First-principles data

(0 1 0)-oriented orthorhombic ZrNbZn2 surface in Amm2, 9.5 Å slab
functional: GGA-PBE
γ_surf: 1.53 J/m^2